DFT results

With optB88-vdW, we obtain for an ultrathin sheet of monoclinic MoReS4 (Cm) (2 layers) a density of electronic states g(E) within roughly 0.2 eV on either side of the Fermi level of 0.521 states/eV per atom.
With PBE, we obtain for L10 CoPt (1 0 1) (P4/mmm) (10.9 Å film) a density of electronic states g(E) within roughly 0.2 eV on either side of the Fermi level of 1.191 states/eV per atom, a near-E_F spin polarization of -67.06 % and a largest local spin magnetic moment μ_spin of 1.961 μ_B.